Calculated properties

crystal & symmetry & system & method & remark & atomic spin population (Voronoi partitioning) [electrons] \\
\hline
diamond cubic Si & Fd-3m & Au on Si's site next to interstitial Mn, charge +1, spin 3/2, about C3v symmetry, nucleus: Si with 3 Si at 2.35 to 2.37 Å, 1 Au at 2.50 Å and 1 Mn at 2.72 Å, 2.72 Å from the atom with the most spin, mean of 3 alike & PBEsol on HSE06 geometries & may be spin-contaminated; sensitive to the k-mesh & -0.057 \\
o-hafnium(IV) oxide & Pca2$_1$ & nitrogen–titanium defect pair (N$_{O}$–Ti$_{Hf}$), charge 0, spin 1/2, on the O site with 3 Hf at a mean 2.10 Å, about C1 symmetry, nucleus: Ti with 1 N at 1.94 Å and 6 O at 2.03 to 2.28 Å, part of the defect, 1.94 Å from the atom with the most spin & PBEsol on HSE06 geometries & this charge is never the stable one; the electron may be partly the host's own & -0.008 \\
4H-carborundum & - & titanium–oxygen defect pair (Ti$_{Si}$–O$_{i}$), 4H polytype, charge -1, spin 1/2, on the quasi-cubic site of Si, about Cs symmetry, nucleus: Si with 4 C at 1.84 to 1.91 Å, 2.97 Å from the atom with the most spin, mean of 2 alike & PBEsol on HSE06 geometries & this charge is never the stable one; sensitive to the k-mesh & 0.049 \\
hafnon (hafnium(IV) silicate) & - & nitrogen–phosphorus defect pair (N$_{O}$–P$_{Si}$), charge -1, spin 1/2, about C1 symmetry, nucleus: P with 3 O at 1.55 to 1.58 Å and 1 N at 1.56 Å, part of the defect, 3.65 Å from the atom with the most spin & DD-PBE0 on HSE06 geometries & this charge is never the stable one & 0.010 \\